When an O atom (bonded to 1 In and 2 Ga; 2.81 Å from the defect) at interstitial H (charge -1; as H on metal; nearest metals Ga at 1.5 Å, Ga at 2.5 Å, Zn at 2.8 Å, Ga at 3.3 Å and Ga at 3.4 Å) in low-density a-InGaZnO4 model with ρ = 5.53 g·cm⁻³ is calculated with LAK on r2SCAN geometries (remark: such values missed their lab check; a learned potential made the glass; usually not the lowest form at this charge; includes a lasting rearrangement of the glass), the C_Q(¹⁷O) is 4.70 MHz.